surface step CCHCCHCHO* + O* → CCHCCHCO* + OH* on the (0001) face of ruthenium by optB88-vdW//rev-vdW-DF2 (remark: the same calculation in rev-vdW-DF2 missed its lab check) → barrier height from the separately adsorbed reactants 1.68 eV
surface step C2H2* + O* → CHC* + OH* on the (111) face of molybdenum by rev-vdW-DF2 (remark: this method missed its lab check) → barrier height from the separately adsorbed reactants 1.22 eV